According to HSE06, BiMgTeO6 [P-31c] has a computed Eg^SOC of 0.00 eV.